gaseous PhPO3H2, name: phenylphosphonic acid by G0W0@ωB97X-D3(BJ)//ωB97X-D3(BJ) (remark: not checked against measurements) -> electron binding energy of occupied level 24, numbered downward from the highest with degenerate levels taken together 33.6 eV